DFT results

Q: What does GFN1-xTB (tight binding) give for monoclinic Al2Ga2NP3 in Pm (+3% shear deformation between [010] and [001])?
A: The elastic strain energy is 2.035 meV/atom and the shear component of the stress tensor is 1.108 GPa.

As measured, LaAs (NaCl structure, Fm-3m) has a formation enthalpy of -73 kcal/mol.
Q: What does PBE give for hexagonal lanthanum arsenide in P6_3/mmc (relaxed from the NiAs structure type)?
A: The formation enthalpy is -1.4 eV per atom.

Q: What does PBE+D3(BJ) give for trigonal Al4Se3S in P3m1?
A: The average electron effective mass is 0.69 m_e.

Task: estimate the SCAN result for rhombohedral RuBi2ScO6 in R3.
Answer: calculated bandgap energy 0.0 eV

Q: What does LDA give for rhombohedral perovskite lanthanum aluminate (+3% isotropic strain within the (0001) plane)?
A: The m_h* (harmonic average over directions) is 1.016 m_e, the elastic strain energy is 24.96 meV/atom and the mean in-plane normal stress in the tension-positive convention is 12.44 GPa.

Task: estimate the PET-MAD-S 1.6 (machine-learned potential) result for tetragonal AgZrGe in I4/mmm (-0.5% uniaxial strain parallel to [110]).
Answer: elastic strain energy 0.335 meV/atom and uniaxial stress (tension positive) -1.214 GPa

Task: estimate the PBEsol result for rhombohedral Li4NCl in R-3m.
Answer: V/N 12 Å3/atom

Task: estimate the PBEsol result for Au2Se3 in Fdd2.
Answer: formation enthalpy 0.0 eV per atom